Simulation summary

With PET-OMat-S (machine-learned potential), we obtain for tetragonal ordered BeSn0.5Ge0.5As2 in I-4, No. 82 an elastic constant C44 of 51.82 GPa, a Poisson's ratio (Hill average) of 0.225, a longitudinal speed of sound in a polycrystal of 4.924 km/s, a transverse speed of sound in a polycrystal of 2.934 km/s and an elastic Debye temperature of 347.5 K.

Calculations on tetragonal TiNbAgAl5 in P4/mmm, No. 123 with PET-OMat-S (machine-learned potential) yield an elastic constant C44 of 64.16 GPa, a Poisson's ratio (Hill average) of 0.255, a longitudinal speed of sound in a polycrystal of 6.439 km/s, a transverse speed of sound in a polycrystal of 3.694 km/s and an elastic Debye temperature of 480.1 K.

Calculations on trigonal TiNb2Si2C5 in P3m1, No. 156 with SevenNet-0 (machine-learned potential) yield an elastic constant C44 of 30.98 GPa, a Poisson's ratio (Hill average) of 0.383, a longitudinal speed of sound in a polycrystal of 7.810 km/s, a transverse speed of sound in a polycrystal of 3.402 km/s and an elastic Debye temperature of 493.7 K.

With PET-OMat-S (machine-learned potential), we obtain for CuAg3 in P-6m2 an elastic constant C44 of 25.25 GPa, a Poisson's ratio (Hill average) of 0.378, a longitudinal speed of sound in a polycrystal of 3.640 km/s, a transverse speed of sound in a polycrystal of 1.615 km/s and an elastic Debye temperature of 213.4 K.

Calculations on tetragonal Hf2NbCN2 in I4mm, No. 107 with PET-OMat-S (machine-learned potential) yield an elastic constant C44 of 118.9 GPa, a Poisson's ratio (Hill average) of 0.258, a longitudinal speed of sound in a polycrystal of 6.275 km/s, a transverse speed of sound in a polycrystal of 3.585 km/s and an elastic Debye temperature of 521.9 K.

With DFT-LDA, we obtain for cubic NaAg3HfSe4 in P-43m, No. 215 an elastic constant C44 of 7.14 GPa, a Poisson's ratio (Hill average) of 0.383, a longitudinal speed of sound in a polycrystal of 3.036 km/s, a transverse speed of sound in a polycrystal of 1.323 km/s and an elastic Debye temperature of 151.1 K.

Calculations on Ti2RhPtSi2 in P-6m2 with SevenNet-l3i5 (machine-learned potential) (remark: doubtful: it relaxed to a cell whose proportions differ from the given one's by over 8%) yield an elastic constant C44 of 50.64 GPa, a Poisson's ratio (Hill average) of 0.387, a longitudinal speed of sound in a polycrystal of 5.260 km/s, a transverse speed of sound in a polycrystal of 2.256 km/s and an elastic Debye temperature of 309.5 K.

With MACE-MPA-0 (machine-learned potential), we obtain for tetragonal Zn2SnSe4 in I-4, No. 82 an elastic constant C44 of 26.65 GPa, a Poisson's ratio (Hill average) of 0.259, a longitudinal speed of sound in a polycrystal of 3.466 km/s, a transverse speed of sound in a polycrystal of 1.978 km/s and an elastic Debye temperature of 218.7 K.

Calculations on tetragonal Ti3TaMoAl in I4/mmm, No. 139 with PET-MAD-S 1.6 (machine-learned potential) yield an elastic constant C44 of 38.42 GPa, a Poisson's ratio (Hill average) of 0.404, a longitudinal speed of sound in a polycrystal of 4.746 km/s, a transverse speed of sound in a polycrystal of 1.903 km/s and an elastic Debye temperature of 251.8 K.

With DFT (PBEsol), we obtain for trigonal SrMgCu2As2 in P-3m1, No. 164 an elastic constant C44 of 31.69 GPa, a Poisson's ratio (Hill average) of 0.280, a longitudinal speed of sound in a polycrystal of 4.545 km/s, a transverse speed of sound in a polycrystal of 2.511 km/s and an elastic Debye temperature of 314.4 K.

With rev-vdW-DF2, we obtain for trigonal GeInSbSe in P3m1, No. 156 an elastic constant C44 of 16.59 GPa and a Poisson's ratio (Hill average) of 0.254.

With PET-MAD-S 1.6 (machine-learned potential), we obtain for ScVN2 in R-3m an elastic constant C44 of 180.8 GPa, a Poisson's ratio (Hill average) of 0.239, a longitudinal speed of sound in a polycrystal of 9.456 km/s, a transverse speed of sound in a polycrystal of 5.539 km/s and an elastic Debye temperature of 856.4 K.